{"compound": "TiZr6C7", "space_group": "C2/m", "system": "Hf(Zr) (site 1 of 3), 1 in 18", "method": "N12", "remark": "doubtful: it includes the strain energy of another functional's geometry", "ΔE_sub [eV]": -0.2}
{"compound": "HfMoGe", "space_group": "P31m", "system": "Zr substituting for Hf, 1 in 9", "method": "HSE06", "ΔE_sub [eV]": -0.1}